Computed values

ordered In$_{0.5}$Al$_{0.5}$Sb$_{0.5}$As$_{1.5}$ [Imm2], on the lattice of InGaAlAs3 / HSE06 / theoretical energy gap 0.0 eV
NiAs-type BiPt [P6$_{3}$/mmc] / PBEsol / compression modulus 124 GPa
ordered Zr$_{0.5}$Ti$_{0.5}$H [Pm] / PBE / shortest Zr–neighbor distance in the first coordination shell 2.010 angstrom / maximum first-shell bond length around zirconium 2.046 angstrom
Ga$_{2}$Pt [P4/mmm] / PBEsol / electronic DOS in a window of about ±0.2 eV centered on the Fermi energy 0.504 states/eV per atom / average Fermi velocity 7.087 10⁵ m/s
ordered SrHf$_{0.5}$Zr$_{0.5}$O$_{3}$ [I4/m], +1.6% biaxial strain in the (001) plane, other dimensions held / PBEsol (remark: doubtful) / hole eff. mass (directional harmonic avg.) 2.109 mₑ
stage-1 C$_{8}$Rb, at 4 GPa / r²SCAN / maximum first-shell bond length around rubidium 3.053 angstrom / volume change -6.361 %
rock salt MgS / r²SCAN / effective mass of electrons 0.35 mₑ
ordered Sn$_{0.5}$Ge$_{0.5}$Se$_{2}$ [Cmmm] / r²SCAN (remark: doubtful: it includes the strain energy of another functional's geometry) / formation energy per atom -0.1 eV per atom
AlB$_{2}$N$_{3}$ [P3m1] / rev-vdW-DF2 (remark: doubtful: the average over energy may be far from the value at the Fermi level itself, and can even change the other way) / electronic DOS in a window of about ±0.4 eV centered on the Fermi energy 0.198 states/eV per atom
As$_{2}$OTe$_{2}$ [R3m] / PBE+D3(BJ) / volume per atom 21 A^3/atom
Al$_{5}$GaN$_{6}$ [R3] / PBEsol / volume per atom 11 A^3/atom
Al$_{2}$AsGaN$_{4}$ [P$\bar{4}$2m] / LDA / volume per atom 12 A^3/atom